Simulation summary

The etch step (*O)3Zr(OH) + HF(g) + H2O(g) → (*O)3ZrF + H2O(g) + H2O(g) (HF replacing OH, with H2O as the proton's relay; Zr in place of the reacting Si atom) on α-cristobalite SiO2(101) at a single-silanol coverage of 4.9 groups/nm² (lateral cell size: 1.63 nm²) was studied in HSE06-D3(BJ)//r2SCAN+rVV10 with a CCSD(T) cluster correction (remark: r2SCAN+rVV10 missed its lab check on barriers; a barrierless path may exist; a higher saddle may lie on the way; the saddle covers only a later part of the step; the saddle covers only part of the step; the saddle may be that of another motion), where its E_a,rev (from adsorbed products) equals 0.03 eV. Within RPBE//r2SCAN+rVV10, the etch step F2(g) → 2 F (together on a further Si), with the surface's Si-Si and Si-H parted (the first reaction of F2 near the Si-Si dimer bond of (*Si)2(*SiH)SiF) on Si(100)-(2×1) passivated with one H per dimer atom (two per dimer) (in-plane supercell area: 1.18 nm2) (remark: r2SCAN+rVV10 missed its lab check on barriers; another bond may react more easily; other bonds change too; the saddle may be that of another motion) is found to have a reverse activation barrier, E_a,rev of 6.66 eV.